Formula & Space group & Functional & Shear modulus [GPa] & Young's modulus [GPa] \\
\hline
SrAu$_2$Al$_2$ & I4/mmm, tetragonal & r²SCAN & 29 & 78 \\
La$_3$CuGe$_3$ & Imm2, orthorhombic & r²SCAN & 43 & 107 \\